{"formula": "Zn5S2Se2Te", "sg": "R3m", "case": "+1.6% biaxial strain in the (0001) plane", "xc": "Stillinger-Weber (force field)", "atomic volume [Å³ per atom]": 23}